[HSE] TaW4Mo4 intermetallic, film with its surfaces parallel to the (100) planes, thickness ≈ 10 Å, indices referred to the ordered cell: work function = 4.1 eV
[EV93] monoclinic barium copper bismuth sulfide Ba2Cu2BiS5 [C2/m, #12], (0 1 0)-oriented surface, thickness t = 8.1 Å: work function = 4.1 eV
[r²SCAN] manganese copper germanide Mn3Cu4Ge2, film with its surfaces parallel to the (10-10) planes, thickness ≈ 12 Å, indices referred to the ordered cell, Au substituted for the outermost Cu: work function = 4.5 eV
[SCAN+rVV10] TiTaAl4 [Cmcm], (010) surface, 18.2 Å film: work function = 4.2 eV